crystal  case  functional  remark  molecular adsorption energy (negative if bound) [eV]
amorphous HfO2 with 6.7 OH per nm²  tetrakis(ethylmethylamido)hafnium adsorbed on a full inhibitor layer of ethanol (bound by EtOH + OH* → C2H5O* + H2O; 5.9 per nm²), less one molecule per cell,, 1.19 nm² cell  r2SCAN+rVV10  not checked against measurements; crowded by its periodic images; one patch of a glass that a learned potential made  -0.98